According to DFT (PBEsol), yttrium-doped wurtzite Al0.67Sc0.33N (8.33% of cation sites) ((0001) film at 0% biaxial strain, one quasi-random Al28Sc16Y4N48 cell, lowest unconstrained path found for polarization reversal in 48 formula units) (remark: not checked against measurements) has a switching barrier of 61.6 meV per formula unit.